Q: What does DFT (r2SCAN) give for intermetallic GdMg₂Co (space group #63)?
A: The B0 is 51 GPa.